Computed values

According to HISS, N_O in bixbyite Sc2O3 (net magnetization 1 μB (q = +4), 2 μB (q = +3), metastable geometry for q = +4) (remark: may be a broken-symmetry spin state; one charge is never the lowest (negative U); an unsure charge correction; such values missed their lab check) has a relaxation energy (charge +4, from the geometry of charge +3) of 1.14 eV, a Huang Rhys factor (charge +4, from the geometry of charge +3) of 23, an effective phonon energy (charge +4, along the +4/+3 configuration coordinate) of 42 meV, a relaxation energy (charge +3, from the geometry of charge +4) of 1.62 eV, a Huang Rhys factor (charge +3, from the geometry of charge +4) of 30 and an effective phonon energy (charge +3, along the +4/+3 configuration coordinate) of 50 meV.
According to hybrid DFT (HSE06), V_N-B_Si in β-Si3N4 (N site surrounded by 3 Si atoms averaging 1.73 Å away, m_tot(q = -1) = 1 μB, m_tot(q = -2) = 0 μB) (remark: one charge is never the lowest (negative U); the pair isn't bound at some charges; such values missed their lab check) has a relaxation energy (charge -1, from the geometry of charge -2) of 1.94 eV and a relaxation energy (charge -2, from the geometry of charge -1) of 1.80 eV.
At the DFT (r2SCAN) level, Pb_Al in corundum (Al2O3) (spin state with total moment 1 μB for defect charge 0 and 0 μB for defect charge -1) (remark: such values missed their lab check) shows a relaxation energy (charge 0, from the geometry of charge -1) of 1.18 eV, a Huang Rhys factor (charge 0, from the geometry of charge -1) of 25, an effective phonon energy (charge 0, along the 0/-1 configuration coordinate) of 37 meV, a relaxation energy (charge -1, from the geometry of charge 0) of 1.28 eV, a Huang Rhys factor (charge -1, from the geometry of charge 0) of 27 and an effective phonon energy (charge -1, along the 0/-1 configuration coordinate) of 37 meV.
According to DFT (r2SCAN), Ta_Ga in GaP (spin state with total moment 1 μB for defect charge +1 and 2 μB for defect charge 0) (remark: such values missed their lab check) has a relaxation energy (charge +1, from the geometry of charge 0) of 0.10 eV, a Huang Rhys factor (charge +1, from the geometry of charge 0) of 3.8, an effective phonon energy (charge +1, along the +1/0 configuration coordinate) of 23 meV, a relaxation energy (charge 0, from the geometry of charge +1) of 0.10 eV, a Huang Rhys factor (charge 0, from the geometry of charge +1) of 3.8 and an effective phonon energy (charge 0, along the +1/0 configuration coordinate) of 24 meV.
According to DD-r2SCAN, V_C-N_C in 4H-SiC (at the h site of C and the k site of C, spin moment 1 μB in charge state 0 and 0 μB in charge state -1) (remark: such values missed their lab check) has a relaxation energy (charge 0, from the geometry of charge -1) of 0.50 eV, a Huang Rhys factor (charge 0, from the geometry of charge -1) of 9.8, an effective phonon energy (charge 0, along the 0/-1 configuration coordinate) of 46 meV, a relaxation energy (charge -1, from the geometry of charge 0) of 0.55 eV, a Huang Rhys factor (charge -1, from the geometry of charge 0) of 9.6 and an effective phonon energy (charge -1, along the 0/-1 configuration coordinate) of 52 meV.
At the hybrid DFT (HSE06) level, Pt on Mg's site in MgO [Fm-3m] (net spin 2 μB at charge 0 and 1 μB at charge -1) (remark: such values missed their lab check) shows a relaxation energy (charge 0, from the geometry of charge -1) of 1.49 eV, a Huang Rhys factor (charge 0, from the geometry of charge -1) of 26, an effective phonon energy (charge 0, along the 0/-1 configuration coordinate) of 49 meV, a relaxation energy (charge -1, from the geometry of charge 0) of 1.50 eV, a Huang Rhys factor (charge -1, from the geometry of charge 0) of 26 and an effective phonon energy (charge -1, along the 0/-1 configuration coordinate) of 50 meV.
At the HISS level, S on Ge's site next to Sn on Ge's site in diamond-cubic Ge [Fd-3m] (net spin 1 μB at charge +1 and 0 μB at charge 0) (remark: it has rearranged away from the named sites; such values missed their lab check) shows a relaxation energy (charge +1, from the geometry of charge 0) of 0.62 eV and a relaxation energy (charge 0, from the geometry of charge +1) of 0.24 eV.
According to DD-r2SCAN, N_O in anatase TiO2 [#141] (net magnetization 0 μB (q = +1), 1 μB (q = 0), metastable geometry for q = +1) (remark: one charge is never the lowest (negative U); a lower electronic state was found; such values missed their lab check) has a relaxation energy (charge +1, from the geometry of charge 0) of 0.81 eV, a Huang Rhys factor (charge +1, from the geometry of charge 0) of 16, an effective phonon energy (charge +1, along the +1/0 configuration coordinate) of 41 meV, a relaxation energy (charge 0, from the geometry of charge +1) of 0.99 eV, a Huang Rhys factor (charge 0, from the geometry of charge +1) of 18 and an effective phonon energy (charge 0, along the +1/0 configuration coordinate) of 48 meV.
According to HISS, Ca on Ga's site in β-Ga2O3 [C2/m] (on the Ga site with 6 O neighbours at a mean 2.00 Å, net spin 2 μB at charge +1 and 1 μB at charge 0, in a metastable form at charge 0) (remark: such values missed their lab check) has a relaxation energy (charge +1, from the geometry of charge 0) of 1.32 eV, a Huang Rhys factor (charge +1, from the geometry of charge 0) of 37, an effective phonon energy (charge +1, along the +1/0 configuration coordinate) of 31 meV, a relaxation energy (charge 0, from the geometry of charge +1) of 1.50 eV, a Huang Rhys factor (charge 0, from the geometry of charge +1) of 36 and an effective phonon energy (charge 0, along the +1/0 configuration coordinate) of 37 meV.
At the DD-r2SCAN level, Mg on Hf's site next to a vacancy of O in monoclinic HfO2 [P21/c] (on the O site with 3 Hf neighbours at a mean 2.08 Å, net spin 1 μB at charge +1 and 0 μB at charge 0) (remark: one charge is never the lowest (negative U); from an extrapolated curve; such values missed their lab check) shows a relaxation energy (charge +1, from the geometry of charge 0) of 1.38 eV and a Huang Rhys factor (charge +1, from the geometry of charge 0) of 41.
At the hybrid DFT (HSE06) level, C_i-Sb_Si in Si (spin state with total moment 0 μB for defect charge +1 and 1 μB for defect charge 0) (remark: such values missed their lab check) shows a relaxation energy (charge +1, from the geometry of charge 0) of 0.18 eV, a Huang Rhys factor (charge +1, from the geometry of charge 0) of 9.1, an effective phonon energy (charge +1, along the +1/0 configuration coordinate) of 20 meV, a relaxation energy (charge 0, from the geometry of charge +1) of 0.11 eV, a Huang Rhys factor (charge 0, from the geometry of charge +1) of 5.5 and an effective phonon energy (charge 0, along the +1/0 configuration coordinate) of 19 meV.
According to DFT (r2SCAN), Ag_C in C [#227] (spin state with total moment 2 μB for defect charge -1 and 1 μB for defect charge -2) (remark: the spin is unsure; such values missed their lab check) has a relaxation energy (charge -1, from the geometry of charge -2) of 0.10 eV, a Huang Rhys factor (charge -1, from the geometry of charge -2) of 2.7, an effective phonon energy (charge -1, along the -1/-2 configuration coordinate) of 39 meV, a relaxation energy (charge -2, from the geometry of charge -1) of 0.10 eV, a Huang Rhys factor (charge -2, from the geometry of charge -1) of 2.5 and an effective phonon energy (charge -2, along the -1/-2 configuration coordinate) of 40 meV.